DFT results

intermediate 1 for oxidative attack of Br2 on the Ga-N bond of GaCl2(H2O)-NH2 (GaN model cluster) in aqueous solution, 3 further explicit waters, etchant at 1 mol/L, multistep oxidation; at this point: with the bond whole and no new group other than water on the metal by ωB97M-V/SMD//B3LYP-D4 => Ga-N Wiberg bond order (bond to the leaving group) 0.55, intrinsic atomic orbital charge on the central Ga 1.06 e, intrinsic atomic orbital charge on the leaving N -0.80 e